Q: What does PET-OMat-S (machine-learned potential) give for AlB<sub>2</sub>P<sub>3</sub> (P3m1)?
A: The cell volume per atom is 14 Å³/atom.

Task: estimate the PBEsol result for Cs<sub>3</sub>F<sub>2</sub>Br (P-3m1).
Answer: B<sub>0</sub> 20 GPa

Task: estimate the PBEsol result for TaTiC (I4<sub>1</sub>md).
Answer: lowest zone-center optical phonon frequency (negative if imaginary) 136.4 1/cm, ρ<sub>ab</sub> (phonon-limited, 300 K) 27.67 μΩ cm, phonon contribution to the c-axis resistivity at 300 K 29.27 μΩ cm, electron-phonon interaction constant lambda 0.360 and average distance an electron travels between collisions at 300 K 4.876 nm

Task: estimate the LDA result for Al<sub>3</sub>Mo<sub>4</sub> (I4/mmm).
Answer: computed bandgap energy 0.0 eV

Task: estimate the r2SCAN+D3(BJ) result for Pt<sub>3</sub>S<sub>2</sub>Se<sub>2</sub>Te<sub>2</sub> (P3m1).
Answer: enthalpy of formation -0.4 eV atom⁻¹

Q: What does MACE-MPA-0+D3(BJ) (machine-learned potential) give for Si<sub>2</sub>SeS<sub>3</sub> (P2<sub>1</sub>)?
A: The Hill shear modulus is 10.51 GPa, the E<sub>Hill</sub> is 26.14 GPa, the highest zone-center phonon frequency of the computed cell is 534.4 1/cm, the formation energy referenced to the P21/c phases of SiS<sub>2</sub> and SiSe<sub>2</sub> is 3.753 meV atom⁻¹ and the ν (Hill average) is 0.244.

Task: estimate the HSE06 result for SnPb<sub>2</sub>CaTe<sub>4</sub> (P2/m).
Answer: enthalpy of formation -0.8 eV atom⁻¹

Task: estimate the optB86b-vdW result for Sn<sub>3</sub>S<sub>2</sub>SeTe<sub>3</sub> (R3) (remark: doubtful: it includes the strain energy of another functional's geometry).
Answer: enthalpy of formation -0.2 eV atom⁻¹

Q: What does PBEsol give for AlPt<sub>4</sub>Ti (Cmmm) (with the lattice vectors of TiCu<sub>4</sub>Al) (remark: without LO-TO splitting)?
A: The ω<sub>max</sub>(Γ) is 391 1/cm.

Q: What does GFN1-xTB (tight binding) give for Al<sub>5</sub>P<sub>4</sub>Sb (I-4)?
A: The cell volume per atom is 22 Å³/atom.

Task: estimate the AM05 result for Pd<sub>4</sub>Nb (I4/m).
Answer: enthalpy of formation -0.4 eV atom⁻¹

Q: What does HSE06 give for ZnAuLaCa (F-43m)?
A: The lowest zone-center optical phonon frequency (negative if imaginary) is 57.63 1/cm.

Task: estimate the WC result for IrAu3 (Pm-3m) (remark: doubtful).
Answer: DOS near E<sub>F</sub> (about ±0.2 eV) 0.874 states/eV per atom

Q: What does MACE-MPA-0 (machine-learned potential) give for Pd2AgSn (P4/mmm)?
A: The B<sub>0</sub> is 103 GPa.

Task: estimate the MACE-MPA-0 (machine-learned potential) result for Sn<sub>4</sub>AuAgNi<sub>4</sub>Pd<sub>2</sub> (Immm).
Answer: cell volume per atom 18 Å³/atom

Task: estimate the SCAN+rVV10 result for Ni<sub>3</sub>Ti<sub>2</sub>ZrSi<sub>3</sub> (P3m1).
Answer: enthalpy of formation -0.8 eV atom⁻¹